Fe2ZnSi in P4/mmm (+4.5% axial strain along [001] at fixed cross-section) was studied in PET-OMat-S (machine-learned potential), where its E_strained − E_unstrained equals 12.72 meV per atom and its tension-positive uniaxial stress equals 7.323 GPa. Y4Ir7Pb6 in Im-3m (ε_[001] = -0.5%, uniaxial) was studied in PET-MAD-S 1.6 (machine-learned potential), where its E_strained − E_unstrained equals 0.308 meV per atom and its tension-positive uniaxial stress equals -0.924 GPa. Ru2GeSi in P21 ((010) in-plane biaxial strain of +2.4%) was studied in r2SCAN, where its E_strained − E_unstrained equals 12.53 meV per atom and its average in-plane normal stress (+ tensile, − compressive) equals 6.085 GPa. Within LDA, COSe in R3m (+1.5% biaxial strain in the (10-10) plane) is found to have an E_strained − E_unstrained of 0.614 meV per atom and an average in-plane normal stress (+ tensile, − compressive) of 0.461 GPa. Ga2TeSe in P63mc (+1.6% biaxial strain in (0001), no Poisson relaxation) was studied in PET-OMat-S+D3(BJ) (machine-learned potential), where its E_strained − E_unstrained equals 4.171 meV per atom and its average in-plane normal stress (+ tensile, − compressive) equals 1.482 GPa. Mg3TiRh4 in P4/mmm (ε_[001] = +1.2%, uniaxial) was studied in PET-OMAD-S (machine-learned potential), where its E_strained − E_unstrained equals 0.926 meV per atom and its tension-positive uniaxial stress equals 1.691 GPa. Cd5MgSe4Te2 in P3m1 (ε_[11-20] = -0.8%, uniaxial) was studied in r2SCAN, where its E_strained − E_unstrained equals 0.305 meV per atom and its tension-positive uniaxial stress equals -0.335 GPa. Hg2Cd3S4Te in R3m (+0.75% biaxial strain in the (10-10) plane) was studied in PBEsol, where its E_strained − E_unstrained equals 0.459 meV per atom and its average in-plane normal stress (+ tensile, − compressive) equals 0.492 GPa. Within PBEsol, W3CrO12 in Cm (+2% biaxial strain in the (001) plane) is found to have an E_strained − E_unstrained of 4.497 meV per atom and an average in-plane normal stress (+ tensile, − compressive) of 3.329 GPa. Within MACE-MPA-0 (machine-learned potential), Pb4SnS3Se2 in I4/mmm ((110) in-plane biaxial strain of +3.6%) is found to have an E_strained − E_unstrained of 21.60 meV per atom and an average in-plane normal stress (+ tensile, − compressive) of 2.875 GPa. TaSbRh6 in P4/mmm (-2.4% uniaxial strain along [110]) was studied in MACE-MPA-0 (machine-learned potential), where its E_strained − E_unstrained equals 9.745 meV per atom and its tension-positive uniaxial stress equals -8.895 GPa. Within r2SCAN, Rh5Cu2 in Immm (ε_[001] = +1.2%, uniaxial) is found to have an E_strained − E_unstrained of 1.455 meV per atom and a tension-positive uniaxial stress of 3.050 GPa.